DFT results

Compound; Space group; Case; Method; Remark; Result
Mn2CaSb2; P2_1/m, no. 11; -; PET-OMat-S (machine-learned potential); doubtful: it relaxed to a cell whose proportions differ from the given one's by over 8%; lowest optical phonon at the zone centre (negative if imaginary) 58.59 cm⁻¹
Pt4YMg; F-43m, no. 216; using the MgYNi4 cell parameters; mBEEF; -; density of states within about 0.2 eV of the Fermi level 0.410 states/eV per atom
PtNb; P4/nmm, no. 129; -; r²SCAN; -; phonon-limited resistivity at 300 K 15.2 μΩ cm
InNbMg2; P4/mmm, no. 123; -; GGA-PBEsol; -; "density of states within about 0.2 eV of the Fermi level 0.393 states/eV per atom; mean Fermi velocity 4.388 10⁵ m/s; shear modulus (Hill average) 57.53 GPa; Young's modulus (Hill average) 140.7 GPa; elastic constant C11 145.8 GPa; elastic constant C12 73.84 GPa"
Sn2Cd2Mg2Se5S; Cm, no. 8; -; GGA-PBEsol; -; "shear modulus (Hill average) 29.25 GPa; Young's modulus (Hill average) 76.24 GPa; highest zone-centre vibration of the computed cell 251.4 cm⁻¹; energy of mixing from MgCdSnS3 and MgCdSnSe3 in the P3m1 structure 2.699 meV/atom; Poisson's ratio (Hill average) 0.303; longitudinal speed of sound in a polycrystal 4.252 km/s"
K2NiF4-type SnBa2O4; -; -; GGA-PBEsol; doubtful; lattice thermal conductivity across the c axis at 300 K 4.870 W/(m K)
CaHOF; Pmn2_1, no. 31; -; r²SCAN; -; static permittivity 6.7
Hg3STe2; C2, no. 5; -; GGA-PBEsol; -; "hole mass (harmonic mean over directions) 0.635 m_e; shear modulus (Hill average) 12.70 GPa; Young's modulus (Hill average) 32.11 GPa; Poisson's ratio (Hill average) 0.264; longitudinal speed of sound in a polycrystal 2.124 km/s"